DFT results

hexagonal FeCo in P63/mmc, hexagonal / DFT-r2SCAN / shear modulus 50 GPa / Young's modulus of elasticity 138 GPa
Li6Mn2ON2S in Pc / DFT-r2SCAN / shear modulus 49 GPa / Young's modulus of elasticity 118 GPa